Y-Cu compound YCu2 (Imma) by r²SCAN -> second-order elastic constant C33 122 GPa, second-order elastic constant C44 12.2 GPa, second-order elastic constant C66 12.5 GPa